α-cristobalite SiO₂(101) surface with 4.9 single silanol groups/nm², reaction Ge-O-H* + SiH(NMe2)3 → Ge-O-SiH(NMe2)2* + HNMe2 (next cycle's ligand exchange; following O-H* + GeCl4 → O-GeCl3* + HCl and then O-GeCl3* + H2O → O-GeCl2(OH)* + HCl and then O-GeCl2(OH)* + H2O → O-GeCl(OH)2* + HCl and then O-GeCl(OH)2* + H2O → O-Ge(OH)3* + HCl; the grafted Ge is bonded to one O of the surface), simulation box cross-sectional area: 1.63 nm2 / HSE06-D3(BJ)//r2SCAN+rVV10 / computed thin-slab band gap including surface states before the reaction: 7.57 eV / pre-reaction HOMO level of the slab relative to E_vac: -9.00 eV / E_LUMO of the slab vs. vacuum (before the step): -1.44 eV / computed E_LUMO − E_HOMO of the thin slab after the step (surface states counted, any volatile product removed): 5.05 eV / vacuum-referenced highest occupied level of the reacted slab once any volatile product has desorbed: -6.21 eV / slab LUMO energy relative to vacuum after the reaction step (any gaseous product removed): -1.17 eV